[PBEsol on HSE06 geometries] α-aluminium oxide (space group R-3c, No. 167), sulfur replacing oxygen, charge +1, spin 1/2, about C2 symmetry, nucleus: O with 4 Al at 1.84 to 2.06 Å, 2.74 Å from the atom with the most spin, mean of 2 alike (remark: this charge is never the stable one): isotropic part of the ¹⁷O hyperfine tensor = -2.50 MHz, ¹⁷O dipolar hyperfine coupling T (A∥ = a_iso + 2T) = -2.65 MHz, e²qQ/h for ¹⁷O = 2.31 MHz, N↑ − N↓ in the atom's Voronoi cell = 0.015 electrons
[HSE06 hybrid DFT] monoclinic HfO2 (space group P21/c), Tc on Hf's site, charge -1, spin 1, about C1 symmetry, nucleus: O with 2 Hf at 2.03 to 2.10 Å and 1 Tc at 2.09 Å, 2.09 Å from the atom with the most spin: isotropic part of the ¹⁷O hyperfine tensor = 2.33 MHz, ¹⁷O dipolar hyperfine coupling T (A∥ = a_iso + 2T) = -2.55 MHz, e²qQ/h for ¹⁷O = -2.94 MHz, EFG asymmetry parameter η = 0.42, N↑ − N↓ in the atom's Voronoi cell = 0.039 electrons, net s-electron spin within the atom's projector augmented-wave sphere = -0.001 electrons
[r2SCAN on HSE06 geometries] HfZrO4 (space group Pc), La on Hf's site next to Mg on Hf's site, polar orthorhombic phase, Hf and Zr in alternate (001) planes, charge 0, spin 1/2, about C1 symmetry, nucleus: O with 2 Hf at 2.08 to 2.14 Å, 1 O at 2.15 Å and 1 Zr at 2.22 Å, 2.15 Å from the atom with the most spin (remark: a lower, rearranged state exists; in a test radical the isotropic part was over 25% off the all-electron value): isotropic part of the ¹⁷O hyperfine tensor = -77.2 MHz, ¹⁷O dipolar hyperfine coupling T (A∥ = a_iso + 2T) = -59.8 MHz
[PBEsol on HSE06 geometries] cubic yttrium(III) oxide (space group Ia-3, No. 206), hafnium-hydrogen pair (Hf(Y)–Hᵢ), charge +1, spin 1/2, on the Y site with 6 O at a mean 2.28 Å, about C1 symmetry, nucleus: O with 4 Y at 2.26 to 2.33 Å and 1 H at 2.42 Å, 2.42 Å from the atom with the most spin (remark: this charge is never the stable one): isotropic part of the ¹⁷O hyperfine tensor = -15.3 MHz, ¹⁷O dipolar hyperfine coupling T (A∥ = a_iso + 2T) = -14.3 MHz, e²qQ/h for ¹⁷O = -1.28 MHz, N↑ − N↓ in the atom's Voronoi cell = 0.091 electrons
[DD-PBE0 on HSE06 geometries] monoclinic zirconium oxide, hafnium-oxygen pair (Hf(Zr)–Oᵢ), charge -1, spin 1/2, about C1 symmetry, nucleus: O with 1 Hf at 2.05 Å and 2 Zr at 2.07 to 2.12 Å, 4.48 Å from the atom with the most spin (remark: this charge is never the stable one): isotropic part of the ¹⁷O hyperfine tensor = -5.19 MHz, ¹⁷O dipolar hyperfine coupling T (A∥ = a_iso + 2T) = -3.20 MHz, e²qQ/h for ¹⁷O = -0.83 MHz, N↑ − N↓ in the atom's Voronoi cell = 0.018 electrons
[DD-PBE0 on HSE06 geometries] monoclinic gallia, sulfur replacing oxygen, charge +3, spin 1/2, on the O site with 3 Ga at a mean 1.91 Å, about C1 symmetry, nucleus: O with 3 Ga at 1.85 to 1.97 Å, 2.82 Å from the atom with the most spin (remark: this charge is never the stable one): isotropic part of the ¹⁷O hyperfine tensor = -13.7 MHz, ¹⁷O dipolar hyperfine coupling T (A∥ = a_iso + 2T) = -9.46 MHz, e²qQ/h for ¹⁷O = 5.84 MHz, N↑ − N↓ in the atom's Voronoi cell = 0.056 electrons
[HSE06 hybrid DFT] rutile stannic oxide, aluminum-indium pair (Al(Sn)–In(Sn)), charge -1, spin 1/2, about Cs symmetry, nucleus: O with 1 Al at 1.95 Å and 2 Sn at 2.05 to 2.06 Å, 2.68 Å from the atom with the most spin, mean of 2 alike: isotropic part of the ¹⁷O hyperfine tensor = -3.94 MHz, ¹⁷O dipolar hyperfine coupling T (A∥ = a_iso + 2T) = -5.01 MHz, e²qQ/h for ¹⁷O = 5.65 MHz, EFG asymmetry parameter η = 0.38, N↑ − N↓ in the atom's Voronoi cell = 0.026 electrons, net s-electron spin within the atom's projector augmented-wave sphere = 0.001 electrons
[DD-PBE0 on HSE06 geometries] α-quartz SiO2 (space group P3221), Ga on Si's site next to Ge on Si's site, charge 0, spin 1/2, about C1 symmetry, nucleus: O with 1 Si at 1.62 Å and 1 Ge at 1.71 Å, 2.8 Å from the atom with the most spin (remark: HSE06, which gave the structure, may spread the hole too far): isotropic part of the ¹⁷O hyperfine tensor = -0.76 MHz, ¹⁷O dipolar hyperfine coupling T (A∥ = a_iso + 2T) = -4.80 MHz, e²qQ/h for ¹⁷O = -7.19 MHz, N↑ − N↓ in the atom's Voronoi cell = 0.022 electrons